First-principles data

When a 2D sheet of Si$_6$As$_5$P is calculated with HSE06 hybrid DFT (remark: doubtful: it includes the strain energy of another functional's geometry), the mixing enthalpy ΔH$_{mix}$ with respect to SiP and SiAs in the same 2D structure is 2.942 meV atom⁻¹.